Computed values

| formula | symmetry | theory | remark | result | expt. |
|---|---|---|---|---|---|
| HfTe3 (10-1) on SrTa4O11 (11-20) | - | r²SCAN+rVV10 with HSE06 band edges | this method failed a lab check: a barrier's change between two metals on one substrate | n-type Schottky barrier height 1.65 eV; p-type Schottky barrier height 3.26 eV | - |
| P4/nmm BaHCl(101) on P4/nmm BaHBr(101), fit 4 | - | r²SCAN+rVV10 with HSE06 band edges | - | VBO (film − the substrate) -0.488 eV; CBO (film − the substrate) -0.134 eV | - |
| ZrAl3 | P4/mmm | r²SCAN | - | G 90 GPa; modulus of elasticity 212 GPa | ZrAl3 (tetragonal, I4/mmm): Young's modulus = 196 GPa |
| cubic La2O3 (110) covered by LaOF (100) | - | r²SCAN+rVV10 with HSE06 band edges | - | VBO (film − the substrate) -0.283 eV; CBO (film − the substrate) 1.20 eV | - |
| cubic CdSe (110) covered by MgCl2 (0001) | - | r²SCAN+rVV10 with HSE06 band edges | - | VBO (film − the substrate) -2.84 eV; CBO (film − the substrate) 2.77 eV | - |
| MnPS3 (001) covered by AlN (0001)A, lattice match 2 | - | r²SCAN+rVV10 with HSE06 band edges | - | VBO (film − the substrate) -0.943 eV; CBO (film − the substrate) 1.71 eV | - |
| Pm-3m FeCo(110) on P42/mnm ZnF2(100) | - | r²SCAN+rVV10 with HSE06 band edges | this method failed a lab check: a barrier's change between two metals on one substrate | n-type Schottky barrier height 1.14 eV; p-type Schottky barrier height 5.02 eV | - |
| In2TeO6 | P4_2/mnm | r²SCAN | - | compression modulus 184 GPa | - |
| Mg2NiO4 (magnesium nickel oxide) | P4_122 | r²SCAN | - | density ρ 4.10 g/cm3; E_hull (compound itself excluded from the hull) 10 meV atom⁻¹; crystal binding energy relative to isolated atoms 4.88 eV per atom | - |
| Ta3MoNi2B4 (tantalum molybdenum nickel boride) | Pmm2 | r²SCAN | - | volume 11 Å³ per atom | - |
| hexagonal C (0001)/LaOCl (001) stack | - | r²SCAN+rVV10 | this method failed a lab check: work of separation | W_sep 0.263 J/m^2 | - |
| PtSb (10-11)/cubic C (111) stack, lattice match 3 | - | r²SCAN+rVV10 | - | minimum distance across the interface d_min 2.14 Å | - |